Calculated properties

When P_{B}^{0} in zinc-blende BP (F-43m, #216) (54-atom cell, P-rich) is calculated with PET-OMat-S (machine-learned potential), the formation energy is 1.6 eV.